Calculated properties

| compound | symmetry | method | remark | result |
|---|---|---|---|---|
| cubic Ar(100)/rock-salt LiF(100) interface | - | r2SCAN+rVV10 | - | ideal work of separation 0.0919 J/m^2; shortest interfacial contact distance 3.65 Å; interfacial dipole shift 0.0531 eV |
| Fm-3m NiSi2(110) on Fm-3m HgPo(110) | - | r2SCAN+rVV10 | - | shortest interfacial contact distance 2.67 Å |
| fluorite CaF2(111)/hexagonal MgTe(10-10) interface | - | r2SCAN+rVV10 | - | ideal work of separation 0.495 J/m^2; shortest interfacial contact distance 1.91 Å; interfacial dipole shift -1.46 eV |
| bilayer with PtS2 on top of WTe2 | - | HSE06 with r2SCAN's spin-orbit shift | - | calculated energy gap of WTe2 1.14 eV; calculated energy gap of PtS2 2.62 eV |
| Pm-3m KMgF3(100) on C2/m Y2Si2O7(110) | - | r2SCAN+rVV10 with HSE06 band edges | - | valence band lineup (KMgF3 measured from Y2Si2O7) -2.21 eV; conduction band lineup (KMgF3 measured from Y2Si2O7) 0.972 eV |
| P-3m1 La2O3(0001) on P63mc ZnS(0001)A [4H polytype] | - | r2SCAN+rVV10 with HSE06 band edges | - | valence band lineup (La2O3 measured from ZnS) -1.31 eV; conduction band lineup (La2O3 measured from ZnS) 0.525 eV |
| cubic BaF2(110)/tetragonal Ba2CaWO6(112) | - | r2SCAN+rVV10 with HSE06 band edges | - | valence band lineup (BaF2 measured from Ba2CaWO6) -2.40 eV; conduction band lineup (BaF2 measured from Ba2CaWO6) 2.19 eV |
| Fm-3m NaI(100) on P42/mnm TiO2(100) | - | r2SCAN+rVV10 | - | ideal work of separation 0.447 J/m^2; shortest interfacial contact distance 2.33 Å; interfacial dipole shift -0.486 eV |
| CdIn2GeN4 | Pmn21 | HSE06 | - | calculated smallest direct gap 1.40 eV; calculated band gap including spin-orbit coupling 1.40 eV |
| C40 NbGe2(10-10)/SiC(110) (F-43m) interface | - | r2SCAN+rVV10 | this method failed a lab check: work of separation | ideal work of separation 2.66 J/m^2 |
| Cmcm La3TaO7(110) on Fm-3m CaF2(111) | - | r2SCAN+rVV10 | - | ideal work of separation 0.852 J/m^2; shortest interfacial contact distance 2.24 Å; interfacial dipole shift -1.15 eV |
| benitoite-type BaTiSi3O9(0001)/tetragonal Ba2ZnN2(110) | - | r2SCAN+rVV10 with HSE06 band edges | - | valence band lineup (BaTiSi3O9 measured from Ba2ZnN2) -3.11 eV; conduction band lineup (BaTiSi3O9 measured from Ba2ZnN2) 0.772 eV |